When the monoclinic Cu₂HfS₂Se (100) surface (space group C2/m) (9.2 Å film) is calculated with vdW-DF3-opt2 (remark: doubtful: it includes the strain energy of another functional's geometry), the surface energy per unit area is 0.43 J m⁻².
When RhNi3Se8 (space group P-3m1) is calculated with r²SCAN+rVV10, the volume per atom is 18.5 A^3/atom.
We ran PBEsol+DMFT on orthorhombic Hf₃RhCo₂ (space group Cmmm) and found that its largest persistent d-electron local moment in the paramagnet is 0.521 μ_B, its max. instantaneous d moment is 1.495 μ_B and its quasi-particle mass in units of the bare band mass is 1.597.
We ran DFT-LDA on a neutral La-on-In antisite in LaInF6 (space group Fm-3m) (32-atom cell, from the pure elements) (remark: doubtful: it includes the strain energy of another functional's geometry) and found that its defect formation enthalpy ΔHf is -5.45 eV.
When the monoclinic Ta₅Pt (110) surface (space group C2/m) (6.3 Å film) is calculated with DFT (PBEsol), the electronic DOS in a window of about ±0.2 eV centered on the Fermi energy is 0.872 states/eV per atom.
When a lead dopant on a copper site in monoclinic CuCdAlTe₃ (space group Cm) (1 in 6) is calculated with HSE06 hybrid DFT, the calculated widest gap in the density of states around EF is 1.156 eV and the calculated occupied-unoccupied gap is 0.000 eV.
When a neutral carbon-site vacancy (2-fold site) in tetragonal CaC₄O₄ (space group I4₁/amd) (36-atom cell) is calculated with HSE06 hybrid DFT, the largest host-atom relaxation distance is 0.801 Å.
When triclinic TiAuZnGa (space group P1̄) is calculated with r2SCAN meta-GGA, the volume per atom is 15.6 A^3/atom.
When monoclinic CoRhPtAl₄ (space group C2/m) is calculated with DFT-LDA, the electronic DOS in a window of about ±0.4 eV centered on the Fermi energy is 0.347 states/eV per atom.
When the hexagonal CoPt₅ (101̄0) surface (space group P6̄2m) (16.4 Å film) is calculated with HISS, the calculated Eg is 0.00 eV.
When Ba2CdSb2 (space group Cmc21) is calculated with DFT (PBEsol), the vt (polycrystal) is 1.762 km s⁻¹ and the Debye temperature ΘD from the average sound velocity is 175.8 K.
When the tetragonal Pt₄AuCu (110) surface (space group P4/mmm) (7.8 Å film) is calculated with r2SCAN meta-GGA, the electronic DOS in a window of about ±0.2 eV centered on the Fermi energy is 1.046 states/eV per atom.